With PBEsol+D3, we obtain for a rubidium atom occupying a potassium lattice site (10-fold site) in K4HgP2 (R-3m, no. 166) (1 in 16) (remark: doubtful: it includes the strain energy of another functional's geometry) a ΔE_sub of 0.05 eV.

With DFT (PBE), we obtain for C on the N site (C_N) in rocksalt ZrN (1 in 16) (remark: doubtful: it includes the strain energy of another functional's geometry) a ΔE_sub of 1.68 eV.